crystal  space group  system  theory  result
ordered Al0.25Ga0.75As  P1, triclinic  Cm ordered phase, 42% dissimilar pairs  LDA  lattice parameter a 3.970 Å; cell length b 6.877 Å; lattice parameter c 7.653 Å; density 4.980 g cm⁻³; mean nearest-neighbor separation 2.435 Å
Li3CuB4C4  P2/m, monoclinic  -  PBE  lattice parameter a 4.768 Å; cell length b 2.765 Å; lattice parameter c 7.460 Å; density 3.017 g cm⁻³; mean nearest-neighbor separation 1.803 Å; conventional-cell β 100.6 degrees
HfZr2TiO8  Cm  -  r²SCAN  lattice parameter a 11.09 Å; cell length b 3.960 Å; lattice parameter c 7.891 Å; density 5.494 g cm⁻³; mean nearest-neighbor separation 2.009 Å; conventional-cell β 110.5 degrees
CoPdGe2 (cobalt palladium germanide)  P21, monoclinic  -  PBEsol  lattice parameter a 4.767 Å; cell length b 4.744 Å; lattice parameter c 4.876 Å; density 9.355 g cm⁻³; mean nearest-neighbor separation 2.396 Å; conventional-cell β 90.31 degrees